LaAu in Cmcm
functional: PET-OMat-S (machine-learned potential)
formation enthalpy: -0.85 eV per atom